DFT results

[HSE06 ΔSCF on r2SCAN+rVV10 geometries] hydroxylated (001) surface of anatase TiO2 with 4.7 terminal OH groups per nm², surface Ti atom (bonded to 5 O, and to O of the adsorbate; 1.6 Å below the adsorbate-free surface's top heavy atom; one of 2 alike) beside reacted MeSO3H (split into CH3O3S (on Ti) and H (on O)), 0.78 nm⁻² coverage (remark: its lab check passed, but had no case like this; the real surface's full reconstruction is left out; its calibration, in a metal, may not carry over; other products may be lower; less sure for a transition metal in a compound): core-level Ti 2p3/2 binding energy (from the vacuum level of the adsorbate-free surface, calibrated to one measured line) = 463.90 eV
[r2SCAN ΔSCF on r2SCAN+rVV10 geometries] TiN(100) (clean surface), surface Ti atom (bonded to 5 N and H; 0.1 Å below the adsorbate-free surface's top heavy atom) beside the adsorbed product of the step SiH2(NEt2)2 → SiH2(NEt2)* + NEt2*, 0.86 nm⁻² coverage (remark: its lab check passed, but had no case like this; the program warned about the relaxation's electronic state; its calibration, in a metal, may not carry over; the product may have lower forms): core-level Ti 2p3/2 binding energy (from the Fermi level, calibrated to one measured line) = 454.60 eV
[PBEsol ΔSCF on r2SCAN+rVV10 geometries] bare C54-TiSi2(001), surface Ti atom (bonded to 7 Si, and to O and C of the adsorbate; level with the adsorbate-free surface's top heavy atom) beside intact adsorbed COS, coverage 0.64 per nm² (remark: its lab check passed, but had no case like this; the thin slab distorts; the surface is metastable, as it has a lower form; partly dissociated, with a bond stretched by over 18%; its calibration, in a metal, may not carry over): core-level Ti 2p3/2 binding energy (from the Fermi level, calibrated to one measured line) = 453.98 eV